First-principles data

crystal  symmetry  case  functional  remark  result
In₃GaPSb₃  R3m, no. 160  -  r2SCAN meta-GGA  without LO-TO splitting  highest-frequency Γ mode without LO–TO splitting 302 cm^-1
MgBeGe2As4  I-4  -  BEEF-vdW  -  calculated band gap 0.50 eV
beta-Ga₂Se₃  -  -  r2SCAN meta-GGA  -  Debye temperature from elastic constants 241.6 K
Tl₄AsBi₃  P4̄3m, no. 215  -  DFT (PBEsol)  -  V/N 37.6 Å^3/atom
Ba₂CuO₂F₂  I4/mmm, no. 139  -  WC  -  softest optical mode frequency at q = 0 (negative if unstable) 87.86 cm^-1
MgCd₂Se₃  P6₃mc, no. 186  -  ωB97X  -  calculated minimum direct band gap 6.248 eV
MgWS₄  P2/c, no. 13  -  r2SCAN meta-GGA  -  mean first-shell distance ⟨R⟩ for the S site 2.423 Å
Ca2BiSb2  Immm  -2.4% biaxial strain in the (100) plane  HSE06 hybrid DFT  -  softest optical mode frequency at q = 0 (negative if unstable) 51.61 cm^-1
Fe2Co3Ge  P-3m1  -  HSE06 hybrid DFT  -  V/N 11.8 Å^3/atom
Nb₂Te  P4/nmm, no. 129  -  OFR2  -  electronic density of states near the Fermi level (within about 0.4 eV) 0.666 states/eV per atom
Ru₃Zn₂Si  P2/m, no. 10  -  r²SCAN+SOC  -  calculated band gap 0.00 eV
Tm₂In  P6₃/mmc, no. 194  under an applied pressure of 3 GPa  DFT (PBEsol)  -  spin polarization ratio near the Fermi energy -89.88 %; largest atomic spin magnetic moment 1.359 μ_B